Simulation summary

Er in P63/mmc was studied in r²SCAN, where its ρλ figure of merit along the worst transport axis equals 19.3 ×10⁻¹⁶ Ω m² and its transport spin polarisation equals 2 %.
Within r2SCAN+U, CuMn2O4 in I41/amd is found to have a ρλ figure of merit along the worst transport axis of 62.2 ×10⁻¹⁶ Ω m² and a transport spin polarisation of 100 %.